Computed values

formula	space group	expt.	functional	shear modulus μ [GPa]	Young modulus [GPa]
MnTe2O5	Pbcn	-	r2SCAN+U	29	74
MgSiO3 post-perovskite	Cmcm	MgSiO3 (perovskite, Pnma): shear modulus 185 GPa (298 K); MgSiO3 (phase not stated): Young's modulus 90 GPa (ceramic)	r²SCAN	130	326